Simulation summary

Compound, Symmetry, Case, Theory, "ω_harm (64-site cell, 1 k-point) [cm⁻¹]"
diamond cubic Si, Fd-3m, "C on Si's site next to interstitial F, charge -1, Cs but nearly C2v symmetry, local vibrational mode: the highest of 3", RPBE at r2SCAN's lattice, 638